Simulation summary

[r2SCAN meta-GGA] Ge2B2O5 (P1): me* (DOS) = 1.7 m0, effective conduction band density of states (300 K) = 5.5e+19 cm⁻³, gap to the next-higher conduction band = 0.54 eV, hole eff. mass = 17 m0, hole density-of-states effective mass = 13 m0, Nv at 300 K = 1.2e+21 cm⁻³
[r2SCAN+rVV10] monoclinic K2Cu(C2O4)2·4H2O (P21/c): me* (DOS) = 22 m0, effective conduction band density of states (300 K) = 2.6e+21 cm⁻³, energy of the next same-spin conduction band above the lowest conduction band = 0.00 eV, separation between Ec↑ and Ec↓ = 1.10 eV, hole density-of-states effective mass = 18 m0, Nv at 300 K = 1.9e+21 cm⁻³